Q: What does GGA-PBEsol give for interstitial O at the coincidence interface of tetragonal MoSi2(110) with bcc Ta(110) (one solute atom per 1.06 nm², matched at 3:7 surface cells, rotated by 24.7°, Ta strained by 1.4% and -3.1%) (remark: not checked against measurements; an idealized interface, with no sites tried inside the Ta)?
A: The segregation energy from an interstitial site in bulk MoSi2 (negative if bound) (most stable site) is -4.77 eV.

Task: estimate the r²SCAN result for interstitial C at the coincidence interface of tetragonal MoSi2(110) with N-terminated wurtzite AlN(000-1) (most stable interstitial site, one solute atom per 0.71 nm², matched at 4:9 surface cells, rotated by 0.1°, AlN strained by -2.8% and -3.1%) (remark: not checked against measurements; an idealized interface, with no sites tried inside the AlN).
Answer: segregation energy from an interstitial site in bulk MoSi2 (negative if bound) -3.69 eV

Task: estimate the GGA-PBEsol result for interstitial N at the metastable form of the coincidence interface of tetragonal MoSi2(110) with O-terminated α-quartz SiO2(0001) (one solute atom per 1.59 nm², matched at 9:7 surface cells, rotated by 19°, SiO2 strained by 4.4% and 4%) (remark: not checked against measurements; an idealized interface, with no sites tried inside the SiO2; the partner has distorted; the clean interface may be only metastable).
Answer: segregation energy from an interstitial site in bulk MoSi2 (negative if bound) (most stable site) -3.93 eV

Task: estimate the GGA-PBEsol result for interstitial F at the coincidence interface of tetragonal MoSi2(110) with Ta-terminated WC-type TaN(0001) (one solute atom per 0.71 nm², matched at 4:9 surface cells, rotated by 0.1°, TaN strained by 2.8% and 2.5%) (remark: not checked against measurements; an idealized interface, with no sites tried inside the TaN).
Answer: segregation energy from an interstitial site in bulk MoSi2 (negative if bound) (most stable site) -3.99 eV

Task: estimate the r²SCAN result for interstitial O at the coincidence interface of tetragonal MoSi2(110) with Ru(0001) (one solute atom per 1.24 nm², matched at 7:19 surface cells, rotated by 4.2°, Ru strained by 1.6% and 1.3%) (remark: not checked against measurements; an idealized interface, with no sites tried inside the Ru).
Answer: segregation energy from an interstitial site in bulk MoSi2 (negative if bound) (most stable site) -1.62 eV

Q: What does r2SCAN+rVV10 give for interstitial C at the coincidence interface of tetragonal MoSi2(110) with two sheets of graphene (one solute atom per 0.71 nm², matched at 4:13 surface cells, rotated by 13.9°, graphene strained by 2.1% and 1.8%) (remark: not checked against measurements; an idealized interface, with no sites tried inside the graphene)?
A: The segregation energy from an interstitial site in bulk MoSi2 (negative if bound) (most stable site) is -4.03 eV.

Task: estimate the GGA-PBEsol result for boron interstitial at the coincident-site interface joining the tetragonal polymorph of MoSi₂(110) to the Ti-terminated TiN(111) face (one solute atom per 0.71 nm², matched at 4:9 surface cells, rotated by 0.1°, TiN strained by 0.9% and 0.6%) (remark: not checked against measurements; an idealized interface, with no sites tried inside the TiN).
Answer: segregation energy from an interstitial site in bulk MoSi2 (negative if bound) (most stable site) -1.81 eV

Q: What does r²SCAN give for interstitial F at the (112)[1-10] symmetric tilt grain boundary in C11b MoSi2 (one solute atom per 0.82 nm²) (remark: not checked against measurements)?
A: The segregation energy from an interstitial site in bulk MoSi2 (negative if bound) (most stable site) is -3.24 eV.

Task: estimate the RPBE result for H in an interstitial site at the coincidence boundary between MoSi₂(110) (tetragonal) and SiC(111) (3C polytype, Si-terminated) (one solute atom per 0.71 nm², matched at 4:9 surface cells, rotated by 0.1°, SiC strained by -2% and -2.3%) (remark: not checked against measurements; an idealized interface, with no sites tried inside the SiC).
Answer: segregation energy from an interstitial site in bulk MoSi2 (negative if bound) (most stable site) -1.21 eV

Q: What does RPBE give for interstitial O at the coincidence interface of tetragonal MoSi2(110) with β-Si3N4(0001) (one solute atom per 0.53 nm², matched at 3:1 surface cells, rotated by 29.9°, Si3N4 strained by 3.1% and 2.8%) (remark: not checked against measurements; an idealized interface, with no sites tried inside the Si3N4)?
A: The segregation energy from an interstitial site in bulk MoSi2 (negative if bound) (most stable site) is -3.63 eV.